Computed values

[MACE-MPA-0 (machine-learned potential)] tetragonal Sn5PbBa4O15 [P4/mmm]: lowest optical phonon at the zone centre (negative if imaginary) = -94.37 cm⁻¹
[PET-OMat-S (machine-learned potential)] La2YAl3O9 [Cmmm], at 12 GPa: volume = 10 Å³ per atom